Al1 Co1 Nb1 (Amm2), -1% uniaxial strain along [010] / PBEsol / d_max from Nb to its first coordination shell 3.249 Å / average lateral strain 0.220 %
KNbO3 (Amm2), -1% biaxial strain in the (100) plane / PBEsol / d_max from Nb to its first coordination shell 2.091 Å / strain perpendicular to the (100) plane 0.481 %
As1 Nb1 P1 Ta1 (Imm2), -0.75% biaxial strain in the (001) plane / r2SCAN / d_max from Nb to its first coordination shell 2.615 Å / strain perpendicular to the (001) plane 0.729 %
MnNbS4 (Amm2), +0.8% biaxial strain in the (100) plane / rev-vdW-DF2 / d_max from Nb to its first coordination shell 2.471 Å / strain perpendicular to the (100) plane -0.383 %
Mn1 Nb2 Si6 (C222) / PBE / d_max from Nb to its first coordination shell 2.720 Å
TaNbO4 (P21/c), +3.6% biaxial strain in the (100) plane / r2SCAN / d_max from Nb to its first coordination shell 2.128 Å / strain perpendicular to the (100) plane -3.316 %
N2 Nb1 V1 (Pmm2), -1% uniaxial strain along [100] / PBEsol / d_max from Nb to its first coordination shell 2.240 Å / average lateral strain 0.217 %
R-Nb2O5 (C2/m), +2% biaxial strain in the (001) plane / PBE (remark: doubtful: the pseudopotential, basis or grid may have caused an error) / d_max from Nb to its first coordination shell 2.245 Å / strain perpendicular to the (001) plane -1.129 %
HfTiNb2Si4 (Pm), +0.75% biaxial strain in the (100) plane / r2SCAN / d_max from Nb to its first coordination shell 2.821 Å / strain perpendicular to the (100) plane -0.430 %
Mo1 Nb2 Se8 W1 (Imm2), -3% biaxial strain in the (010) plane / PBE+D3(BJ) / d_max from Nb to its first coordination shell 2.564 Å / strain perpendicular to the (010) plane 1.202 %
Nb5VN3 (Cm), -1.5% biaxial strain in the (001) plane / PBE / d_max from Nb to its first coordination shell 2.196 Å / strain perpendicular to the (001) plane 1.260 %
C1 N7 Nb8 (C2/m), +0.5% uniaxial strain along [100] / r2SCAN / d_max from Nb to its first coordination shell 2.226 Å / average lateral strain -0.126 %
Mo3 Nb1 (Cmmm), -2% uniaxial strain along [010] / r2SCAN / d_max from Nb to its first coordination shell 2.828 Å / average lateral strain 0.659 %
HfTa2NbO8 (Imm2), +0.8% biaxial strain in the (100) plane / r2SCAN / d_max from Nb to its first coordination shell 2.199 Å / strain perpendicular to the (100) plane -0.453 %
Nb1 O4 W1 (Cmmm), -0.8% uniaxial strain along [010] / PBEsol / d_max from Nb to its first coordination shell 2.067 Å / average lateral strain 0.171 %
Nb1 O8 Ti3 (C2/m), -2.4% biaxial strain in the (001) plane / PBE / d_max from Nb to its first coordination shell 2.019 Å / strain perpendicular to the (001) plane 2.842 %